compound & theory & energy relative to the initial configuration [eV] \\
\hline
Si: silicon with 4 Si added, in charge state +2, structure e881fa & PBEsol & -0.58 \\